DFT results

crystal	system	theory	remark	C-Al separation at the saddle point (bond formed in the reaction) [Å]	B-F separation at the saddle point (bond formed in the reaction) [Å]	boron-carbon distance in the transition-state geometry, for the bond that breaks [Å]	fluorine-aluminum distance in the transition-state geometry, for the bond that breaks [Å]	minimum possible magnitude of the TS imaginary frequency [cm^-1]
α-AlF3(01-12) with one added AlF3 unit	ligand transfer F* + B(CH3)3 → CH3* + BF(CH3)2, which hands CH3 to the added Al atom (originally bonded to 5 F), 1.92 nm² cell	r2SCAN+rVV10	the saddle covers only a later part of the step	1.99	1.47	2.15	1.90	196